DFT results

- SnGeO₃ in C2/c, no. 15: HSE06@PBE calculated bandgap 2.30 eV
- InGa₃Se₃S in P3m1, no. 156: optB88-vdW electron effective mass 0.11 m₀
- Sn₃Si₃CGe₅ in P3m1, no. 156: SCAN N(E) within ~0.4 eV of EF 0.098 states/eV per atom
- Sb₂Te₃ in R3̄m, no. 166, +2% biaxial (0001) strain at constant perpendicular cell length: PET-MAD-S 1.6+D3(BJ) (machine-learned potential) min. optical phonon freq. at Γ (imag. as negative) 50.68 cm⁻¹